Simulation summary

AuInO$_{2}$ (R$\bar{3}$m) was studied in HSE06, where its formation energy from the elements equals -1.0 eV per atom. Ni3Ge2 (Pnma) was studied in r2SCAN, where its formation energy from the elements equals -0.3 eV per atom. ThHfO4 (P21/c) was studied in HSE06, where its formation energy from the elements equals -3.8 eV per atom. Within r2SCAN, Ge$_{3}$O$_{3}$N$_{2}$ (Cmc2$_{1}$) is found to have a formation energy from the elements of -1.0 eV per atom. Ba2La2Nd2Mg3HfTa2O18 (P-3) was studied in r2SCAN, where its formation energy from the elements equals -3.4 eV per atom. Within r2SCAN, MoAs$_{2}$Te$_{2}$ (P3m1) is found to have a formation energy from the elements of -0.2 eV per atom. Within r2SCAN+rVV10, WReS$_{3}$Br (P$\bar{1}$) is found to have a formation energy from the elements of -0.6 eV per atom. Within r2SCAN, LiCuFeSnS$_{4}$ (Pm) is found to have a formation energy from the elements of -0.6 eV per atom.